- rhombohedral NiHfO3 (R-3): PBE atomic volume 12 A^3/atom
- tetragonal HfCoNiSi2(100) surface (I-4m2), 5.5 Å film: MACE-MPA-0 (machine-learned potential) surface energy γ 2.2 J m-2
- monoclinic AuAlAsBr(010) surface (Cc), 13.7 Å film: PET-OMat-S (machine-learned potential) surface energy γ 0.2 J m-2
- 4H-GaSe, nanosheet, 2 layers: revPBE+D3(BJ) directional harmonic mean hole mass ⟨1/mh*⟩⁻¹ 2.853 m0